{"compound": "MgZn5Te6", "space_group": "P3m1", "system": "+0.8% biaxial strain in the (10-10) plane", "method": "r2SCAN", "average volume per atom [Å3/atom]": 29.7}
{"compound": "AlCl6Cs2Li", "space_group": "Fm-3m", "system": "+1.5% biaxial strain in the (111) plane", "method": "vdW-DF-cx", "remark": "without LO-TO splitting", "ω_max(Γ) [cm^-1]": 345}
{"compound": "HfInSeS", "space_group": "R3m", "method": "HSE06", "DOS within ~0.2 eV of EF [states/eV per atom]": 0.380, "average Fermi velocity [10⁵ m/s]": 5.669}
{"compound": "γ-MoC", "space_group": "P-6m2", "method": "r2SCAN", "average volume per atom [Å3/atom]": 10.3}
{"compound": "Pt3S3SeTe2", "space_group": "P3m1", "system": "+1.2% biaxial strain in the (0001) plane", "method": "rVV10", "average volume per atom [Å3/atom]": 21.7}
{"compound": "BiCaMg", "space_group": "I4/mmm", "method": "PBEsol", "DOS within ~0.2 eV of EF [states/eV per atom]": 0.244, "G_VRH [GPa]": 25.62, "E_VRH [GPa]": 63.57, "elastic constant C11 [GPa]": 75.99, "elastic constant C12 [GPa]": 34.87, "elastic constant C13 [GPa]": 15.48}
{"compound": "Hf3S", "space_group": "R-3c", "method": "LDA", "remark": "doubtful: it includes the strain energy of another functional's geometry", "enthalpy of formation [eV atom⁻¹]": -0.73}
{"compound": "Rh2RuTa", "space_group": "P4/mmm", "method": "MACE-MPA-0 (machine-learned potential)", "average volume per atom [Å3/atom]": 14.9}
{"compound": "O8RuW3", "space_group": "Immm", "method": "PBEsol", "average volume per atom [Å3/atom]": 10.9}
{"compound": "Li2ZrP2", "space_group": "P-3m1", "method": "r2SCAN", "remark": "without LO-TO splitting", "ω_max(Γ) [cm^-1]": 426}
{"compound": "isoferroplatinum (FePt3)", "method": "PBEsol", "remark": "not the ground state", "min. optical phonon freq. at Γ (imag. as negative) [cm^-1]": 109.6}
{"compound": "LiNi2Si", "space_group": "Fm-3m", "method": "PET-OMat-S (machine-learned potential)", "remark": "without LO-TO splitting", "ω_max(Γ) [cm^-1]": 506}